Computed values

Pd8InAl2 [#2], neutral vacancy on the aluminum sublattice (VAl), periodic cell with 33 atoms by r²SCAN -> mean outward shift of the defect site's first shell of neighbours -0.026 Å, largest shift of a host atom 0.107 Å
Li2HCl (11-20) surface [#166], 15.0 Å thick film by HSE06@PBE -> ionization energy 6.24 eV
AgCu7 [#123] by r²SCAN -> density of states within about 0.2 eV of the Fermi level 0.277 states/eV per atom
Pb2SnSTe2 [P3m1], Br substituting for Te (next to 6 Pb), 1 in 8 by r²SCAN (remark: doubtful: the cells may differ in a second way, such as a distortion that only some of them made, so their differences needn't come from the stated change) -> lattice constant c 10.84 Å, change in volume per atom 0.212 %
TaNbMnB4 (010) surface [#44], 4.8 Å thick film by HSE06 -> net magnetic moment 0.47 μB/atom
Na2BeGeAs2 [P3m1], neutral As vacancy (next to 3 Ge), 54-atom cell by r²SCAN -> computed widest gap near the Fermi level 0.338 eV, computed gap between filled and empty levels 0.000 eV
MoRh3Al2 [P4/mmm] by MACE-MPA-0 (machine-learned potential) -> formation energy -0.76 eV/atom
In4GaP3Sb2 [F222], Sn substituting for Sb, 1 in 6 by r2SCAN+SOC -> computed gap between filled and empty levels 0.000 eV
In6Al7 (10-11) surface [#166], 14.3 Å thick film by HISS -> work function 4.18 eV
Cr3Ge [#223], chromium-site silver (AgCr), 1 of 24 replaced by r²SCAN -> density of states within about 0.4 eV of the Fermi level 0.784 states/eV per atom
MgAg3In3, (0001)-cut slab, thickness t ≈ 11 Å (ordered-cell indices), Tl substitution at the outermost In sites by PBEsol (remark: doubtful) -> work function 3.95 eV
Al3GaBP5 [#8] by PBEsol -> volume 18.4 Å³/atom
CSn2Pb [Pmn21] by r²SCAN (remark: doubtful: the cell and its end members may not have kept one structure) -> energy of mixing from CPb3 and CSn3 in the Pmmn structure -15.49 meV/atom
Al6As5Sb [#25], aluminum-site silicon (SiAl) (site 1 of 4), 1 of 12 replaced by r²SCAN (remark: doubtful) -> substitution energy 2.04 eV
Hf2S [#194] by optPBE-vdW -> density of states within about 0.4 eV of the Fermi level 0.469 states/eV per atom
MgCd2S3 [#8], neutral vacancy on the sulfur sublattice (VS) (site 3 of 6), periodic cell with 36 atoms by LDA -> computed widest gap near the Fermi level 1.861 eV, computed gap between filled and empty levels 1.861 eV